First-principles data

NbMoRuC (P-6m2, No. 187) by DFT (LDA) -> DOS near E_F (about ±0.4 eV) 0.629 states/eV per atom
Pd3Au12In (P4/mmm, No. 123), neutral indium on the palladium site (In_Pd) (site 1 of 2), relative to the pure elements, supercell of 32 atoms by r2SCAN+SOC (remark: doubtful: it includes the strain energy of another functional's geometry) -> defect formation energy -0.1 eV
Ca2PtO4 (Pbam, No. 55), fluorine substituting for oxygen (F_O) (next to 2 Pt), sublattice concentration 1/16 by GAM (remark: doubtful: it includes the strain energy of another functional's geometry) -> substitutional energy -1.4 eV
Mo2RuTe4 (P-1, No. 2) by PET-OMAD-S (machine-learned potential) -> Hill-averaged shear modulus G_H 22.74 GPa, Young's modulus E in the Hill approximation 57.73 GPa, polycrystalline Poisson's ratio ν (Hill average) 0.269, longitudinal sound speed in the polycrystalline material 3.038 km s⁻¹, shear sound speed (polycrystalline) 1.707 km s⁻¹, Debye temperature (elastic) 194.9 K
ScZrNi2 (Fm-3m, No. 225) by SevenNet-l3i5 (machine-learned potential) -> Hill-averaged shear modulus G_H 29.73 GPa, Young's modulus E in the Hill approximation 82.38 GPa, C11 167.0 GPa, C12 96.62 GPa, C44 26.56 GPa, polycrystalline Poisson's ratio ν (Hill average) 0.386
La3Se2S (P-3m1, No. 164), neutral selenium on the sulfur site (Se_S), relative to the pure elements, supercell of 24 atoms by MACE-MPA-0 (machine-learned potential) -> defect formation energy 0.4 eV
CsLaSTe (R3m), (11-20) surface, 11.2 Å film by TASK -> CBM depth below vacuum 1.1 eV
Hf2Pt2AlSb (Fdd2, No. 43), neutral missing hafnium atom (v_Hf), 24-atom supercell by DFT-r2SCAN (remark: doubtful: the moment doesn't fit the electron count, so bands are partly filled on this k-mesh) -> total spin moment per cell 1.004 μ_B, largest single-site spin moment (m_max) 0.060 μ_B
gallium monotelluride (GaTe) (R-3m, No. 166), freestanding sheet, layer number N = 1 by GAM -> valence band maximum below the vacuum level 5.1 eV [experiment: GaTe (C2/m): ionisation energy = 4.95 eV]
CoPt3, (111) film, about 11 Å thick, with Ti for the outermost Co by HSE03 -> total magnetic moment per atom 0.5 μB/atom
CoPO4 (Pnma), Ni substituting for Co, 12.5% Ni by HISS (remark: not the ground state) -> theoretical largest spacing between adjacent energy levels near the Fermi level 2.980 eV, theoretical HOMO-LUMO energy gap ΔE_HL 2.980 eV, total spin moment per cell 29 μ_B, largest single-site spin moment (m_max) 3.247 μ_B
Cu2PtC6N8H6 (P-3m1, No. 164), neutral carbon on the copper site (C_Cu), 69-atom supercell by DFT-r2SCAN -> total spin moment per cell 1 μ_B, largest single-site spin moment (m_max) 0.648 μ_B
B7P4AsSb2 (Cm, No. 8), neutral missing antimony atom (v_Sb) (site 1 of 2), relative to the pure elements, supercell of 28 atoms by DFT-PBEsol -> defect formation energy 3.9 eV
Pd2PtSn2 (100) (Cmc21, No. 36), 6.5-Å-thick slab by DFT-PBEsol (remark: doubtful) -> DOS near E_F (about ±0.2 eV) 0.420 states/eV per atom
CsVI3 (10-10) (P63/mmc, No. 194), 20.7-Å-thick slab by mBEEF (remark: not the ground state) -> theoretical band gap 1.8 eV
calcium pyroantimonate (Ca2Sb2O7) (Imma, No. 74), sulfur substituting for oxygen (S_O) (2-fold site), sublattice concentration 1/28 by DFT-HSE06 -> lattice parameter a 7.471 Å, lattice constant b 10.26 Å, c-axis lattice parameter 7.468 Å, average nearest-neighbor distance at the 2-coordinate dopant site 2.345 Å, change in average atomic volume 2.532 %
CuCoSnS4 (Imma, No. 74), iron substituting for cobalt (Fe_Co), sublattice concentration 1/4 by r2SCAN+rVV10 (remark: doubtful: it includes the strain energy of another functional's geometry) -> substitutional energy 0.5 eV
TaRu2RhAl2 (P4mm, No. 99), neutral missing ruthenium atom (v_Ru) (site 3 of 4), 48-atom supercell by DFT-r2SCAN -> DOS near E_F (about ±0.4 eV) 0.508 states/eV per atom
Sn2Si5 (C2/m) by DFT-r2SCAN -> E_f 0.1 eV per atom
MgSc2Hf (P4/mmm, No. 123) by DFT-r2SCAN -> E_f 0.0 eV per atom
Sc6GeSe2S3 (C2/m, No. 12) by DFT (LDA) -> DOS near E_F (about ±0.4 eV) 0.473 states/eV per atom
Zr4GeC2As (P-6m2, No. 187) by DFT-r2SCAN -> DOS near E_F (about ±0.2 eV) 0.352 states/eV per atom
Ge2Si (Cmc21), (110) surface, 11.8 Å film, hydrogen-capped by DFT-r2SCAN -> CBM depth below vacuum 3.3 eV
Ir2BiO6 (P-31m, No. 162) by DFT-PBEsol (remark: not the ground state) -> total magnetic moment per atom 0.2 μB/atom